Computed values

Crystal  Space group  Theory  Random-phase approximation energy of formation relative to the DFT value [eV/atom]
WC-type VN  -  derived from VASP (r²SCAN) and from the RPA on formation and cohesion (on r²SCAN's orbitals)  0.18
Ti4N5  C2/m  derived from our DFT code (r²SCAN) and from the RPA on formation and cohesion (on PBEsol's orbitals)  0.24
CsVN2  Fd-3m  derived from VASP (r²SCAN) and from the RPA on formation and cohesion (on r²SCAN's orbitals)  0.24
rocksalt LaSb  Fm-3m  derived from our DFT code (r²SCAN) and from the RPA on formation and cohesion (on PBEsol's orbitals)  0.16